Within GGA-PBEsol, trigonal Al2GaIn3N6 (#156) (remark: doubtful: the gap is so narrow that the bands may be inverted) is found to have an electron band mass of 0.09 mₑ.
Zn3SSe2 (I-4m2) was studied in Stillinger-Weber (force field), where its C44 equals 39.63 GPa, its isotropic Poisson ratio (VRH) equals 0.315, its longitudinal sound speed in the polycrystalline material equals 4.945 km s⁻¹, its v_t (polycrystal) equals 2.572 km s⁻¹ and its Θ_D (elastic) equals 306.3 K.